DFT results

When a thin (101̄0)-oriented layer of RuCoCu (slab thickness of about 9 Å) is calculated with r2SCAN meta-GGA, the density of states N(E) averaged over approximately EF ± 0.2 eV is 0.792 states/eV per atom, the near-EF spin polarization is -18.56 % and the largest atomic spin magnetic moment is 2.122 μB.
We ran GGA-PBEsol on monoclinic ordered LiMg₀.₅Cd₁.₅ScTe₄ (No. 5) and found that its formation energy referenced to the I4̄2m phases of LiCd₂ScTe₄ and LiMg₂ScTe₄ is 0.295 meV per atom.